Simulation summary

Task: estimate the hybrid DFT (HSE06) result for tetragonal Fe6GaTl [P4/mmm, no. 123] (remark: doubtful: it relaxed to a cell whose proportions differ from the given one's by over 8%).
Answer: calculated VBM–CBM gap 0.00 eV

Task: estimate the hybrid DFT (HSE06) result for rhombohedral KYIn2Cl6 [R3, no. 146] (R3 ordering, 60% unlike pairs) (remark: doubtful: a label or description may not fit the structure that was computed).
Answer: calculated VBM–CBM gap 4.38 eV

Q: What does hybrid DFT (HSE06) give for orthorhombic WMo3S6Se2 [Imm2, no. 44] (under an applied pressure of 1 GPa)?
A: The calculated VBM–CBM gap is 1.16 eV.

Q: What does hybrid DFT (HSE06) give for Li2HgSnS2Te2 [C2] (+1.8% shear strain between [010] and [001])?
A: The calculated VBM–CBM gap is 1.89 eV.

Q: What does N12-SX give for KBaHgSb [P4/nmm]?
A: The calculated VBM–CBM gap is 1.23 eV.

Q: What does PBE0 give for monoclinic LuAlTa2O8 [P2, no. 3]?
A: The calculated VBM–CBM gap is 6.02 eV.

Q: What does hybrid DFT (HSE06) give for orthorhombic Hf2TiSiO8 [Cmm2, no. 35] (-3% equibiaxial strain in (001))?
A: The calculated VBM–CBM gap is 3.90 eV.

Task: estimate the evGW0@r2SCAN result for Sr2HgAsSb [Cmc21] (+1% biaxial strain in the (001) plane).
Answer: calculated VBM–CBM gap 0.32 eV